Simulation summary

According to vdW-DF-cx, AlB2-type vanadium diboride has an average DOS within approximately ±0.2 eV of the Fermi level of 0.399 states/eV per atom and a Fermi velocity averaged over the Fermi surface of 4.950 10⁵ m/s.
According to PBEsol, CaCu2P2 (I4/mmm, No. 139) has an average DOS within approximately ±0.2 eV of the Fermi level of 0.320 states/eV per atom, a free-carrier plasma energy averaged over all directions of 3.334 eV, an in-plane Drude plasma frequency of 3.212 eV, an intraband plasma frequency ωp (E ∥ c) of 3.566 eV, a bulk resistivity × MFP, directional mean of 22.10 10⁻¹⁶ Ω m² and a basal-plane ρλ of 26.23 10⁻¹⁶ Ω m².
According to PBE, CaMnPb2 (I-4m2, No. 119) (biaxially strained by +2% in the (001) plane) has an average DOS within approximately ±0.2 eV of the Fermi level of 0.780 states/eV per atom, a largest local spin magnetic moment μ_spin of 3.733 μ_B, a total energy per atom referenced to zero strain of 3.955 meV atom⁻¹ and a mean biaxial stress (tension positive) of 1.046 GPa.
At the PBEsol level, scandium (Im-3m, No. 229) shows an average DOS within approximately ±0.2 eV of the Fermi level of 2.524 states/eV per atom, a Fermi velocity averaged over the Fermi surface of 2.335 10⁵ m/s and a ΔE vs. HCP of 111.2 meV atom⁻¹.
At the optB88-vdW level, a sheet of FeS (+0.75% uniaxial strain in its plane, at right angles to a shortest lattice vector) shows an average DOS within approximately ±0.2 eV of the Fermi level of 0.535 states/eV per atom, a total energy per atom referenced to zero strain of 0.098 meV atom⁻¹ and a uniaxial stress as force per unit width (positive for tension) of 0.356 N/m.
At the PBEsol level, TaWB2 (R-3m, No. 166) shows an average DOS within approximately ±0.2 eV of the Fermi level of 0.331 states/eV per atom and a Fermi velocity averaged over the Fermi surface of 5.314 10⁵ m/s.
According to PBE+rVV10L, AgCuO2 (C2/m, No. 12) (biaxially strained by -2% in the (001) plane) has an average DOS within approximately ±0.2 eV of the Fermi level of 0.336 states/eV per atom, a Fermi velocity averaged over the Fermi surface of 2.109 10⁵ m/s, a total energy per atom referenced to zero strain of 4.518 meV atom⁻¹ and a mean biaxial stress (tension positive) of -2.733 GPa.
According to LDA, Au8S (F-43m) (at 6 GPa) has an average DOS within approximately ±0.2 eV of the Fermi level of 0.138 states/eV per atom.
According to LDA, TiCu (Amm2, No. 38) has an average DOS within approximately ±0.2 eV of the Fermi level of 0.955 states/eV per atom.
At the LAK level, SiSn (P2/c) shows an average DOS within approximately ±0.2 eV of the Fermi level of 0.391 states/eV per atom and a Fermi velocity averaged over the Fermi surface of 10.22 10⁵ m/s.
According to PBEsol, rutile tungsten(IV) oxide (biaxially strained by +1.2% in the (001) plane) (remark: doubtful) has an average DOS within approximately ±0.2 eV of the Fermi level of 0.237 states/eV per atom.
According to PBEsol, Pd4SiGe3 (Pm) has an average DOS within approximately ±0.2 eV of the Fermi level of 0.245 states/eV per atom.